AlRuSr2O6 (Fm-3m, no. 225) by PBEsol (remark: not the ground state; without LO-TO splitting) => highest phonon wavenumber at q = 0 (without LO–TO splitting) 805 cm-1
Ag3Au (P63/mmc, no. 194) by PBEsol => electron-phonon resistivity at 300 K 2.8 μΩ·cm